Calculations on ZnHg2SeTe2 (P3m1) with DFT-PBEsol yield a K0 of 47 GPa.